Calculated properties

r2SCAN+rVV10 run on MoCl₅ on GaN(0001) with 75% of top Ga sites capped by NH₂ and 25% by NH₃, molecular adsorption, coverage 0.95 nm⁻² (remark: the gap nearly closes, so it's sensitive to the cell and method; the slab has an unscreened polarization field) finished: shortest nonbonded distance from adsorbate Cl to surface H = 2.65 Å, largest change in Mo-Cl bond length on adsorption = 0.095 Å